First-principles data

RPBE//rev-vdW-DF2 predicts that AlF(CH3CH(CH2)CH3)3 adsorbed on the mixed Al–Ru termination of RuAl(110) (remark: the same calculation in rev-vdW-DF2 missed its lab check) has a formation energy ΔEf with respect to solid aluminum and gaseous CH4, HF and H2 of 9.00 eV.
HISS predicts that oxygen interstitial close to the amorphous Al2O3/amorphous InGaZnO4 interface (1.5 Å into the amorphous InGaZnO4 from interface 2, bonded to 1 Al + 1 O at charge 0, bonded to 1 Al + 2 In at charge -2, Fermi level at the VBM of amorphous InGaZnO4, against O2 molecules) (remark: one site in one model; not converged with the cell's size; not checked against measurements) has a defect formation energy E_f for q = -1 of 3.45 eV.
DFT (r2SCAN) gives a Ga vacancy near the interface of HfO2 on GaN(0001) (1.6 Å into the GaN from interface 2, the N face, (000-1), of GaN against HfO2, at a site bonded to 4 N, Fermi level at the VBM of GaN, against α-Ga) (remark: one site in one model; includes a wider rearrangement of the stack; not converged with the cell's size; not checked against measurements) a defect formation energy E_f for q = +3 of 1.11 eV, a defect formation energy E_f for q = +2 of 1.47 eV, a defect formation energy E_f for q = +1 of 2.42 eV, a defect formation energy E_f for q = 0 of 3.77 eV, a defect formation energy E_f for q = -1 of 5.61 eV and a defect formation energy E_f for q = -2 of 8.03 eV.
HISS gives Si on C's site near the interface of nitrided SiO2 on the polar faces of 4H-SiC (0.7 Å into the 4H-SiC from interface 1, the Si face, (0001), of 4H-SiC against nitrided SiO2, at a site bonded to 4 Si, Fermi level at the VBM of 4H-SiC, against Si and graphite) (remark: one site in one model; includes a wider rearrangement of the stack; its rebonding leaves an atom further out short of a bond; not checked against measurements) a defect formation energy E_f for q = +3 of 1.66 eV.
optB88-vdW//rev-vdW-DF2 gives CF2C(O)CC(CF2)O adsorbate on Al/Cu-terminated η2-CuAl(001) slab (axes b < c < a) (remark: the same calculation in rev-vdW-DF2 missed its lab check) an E_form using H2O, CH4, HF and H2 gases as references of 7.75 eV.
optB88-vdW//rev-vdW-DF2 gives HfCp(NH)Cl3 adsorbed on Hf/N-terminated HfN(100) (remark: the same calculation in rev-vdW-DF2 missed its lab check) a reaction energy of formation from solid hafnium and the gases CH4, HCl, NH3 and H2 of -5.23 eV.
r2SCAN+rVV10//rev-vdW-DF2 gives Ni(CH2CHCH2)Cp adsorbed on Al/Ni-terminated NiAl(110) precovered with 12.8 Al per nm² (slab area 0.94 × 10⁻¹⁴ cm² per cell) (remark: the same calculation in rev-vdW-DF2 missed its lab check on clean surfaces) a formation energy with respect to gas-phase allyl(cyclopentadienyl)nickel of -1.96 eV.
hybrid DFT (HSE06) predicts that Al-vacancy defect near the interface between Al2O3 and Al0.25Ga0.75N(0001) (3.4 Å into the Al0.25Ga0.75N from interface 1, the Ga face, (0001), of Al0.25Ga0.75N against Al2O3, at a site bonded to 4 N, Fermi level at the VBM of Al0.25Ga0.75N, against fcc Al) (remark: one site in one model; a broken-symmetry spin state; a hybrid's energy for a metal is a doubtful reference; not checked against measurements) has a defect formation energy E_f for q = +1 of 8.69 eV.
RPBE//rev-vdW-DF2 gives BH2 adsorbed on the Rh(111) surface precovered with 11.9 × 10^14 F atoms/cm² (slab area 1.01 × 10⁻¹⁴ cm² per cell) (remark: the same calculation in rev-vdW-DF2 missed its lab check on clean surfaces) an E_f (vs. BH3(g), H2(g)) of -0.27 eV and an adsorption energy penalty vs. the clean surface (positive = weaker binding) of 1.56 eV.
hybrid DFT (HSE06) gives an O vacancy near the interface of SiO2 on the polar faces of Al0.25Ga0.75N (1.4 Å into the amorphous SiO2 from interface 2, the N face, (000-1), of Al0.25Ga0.75N against SiO2, at a site bonded to 2 Si, Fermi level at the VBM of Al0.25Ga0.75N, against O2 molecules) (remark: one site in one model; not converged with the cell's size; not checked against measurements) a defect formation energy E_f for q = +2 of 0.85 eV.
RPBE//rev-vdW-DF2 predicts that COOH on CH2CHCH2-precovered Mo(321) (2.7 CH2CHCH2/nm²) (slab area 1.11 × 10⁻¹⁴ cm² per cell) (remark: the same calculation in rev-vdW-DF2 missed its lab check on clean surfaces) has a formation energy relative to H2O(g), CH4(g) and H2(g) of 1.66 eV and an adsorption energy penalty vs. the clean surface (positive = weaker binding) of 0.44 eV.
optB88-vdW//rev-vdW-DF2 predicts that CH3CNCH3 adsorbed on Al-terminated Ni2Al3(10-11) (remark: the same calculation in rev-vdW-DF2 missed its lab check) has a formation energy relative to CH4(g), NH3(g) and H2(g) of 1.47 eV.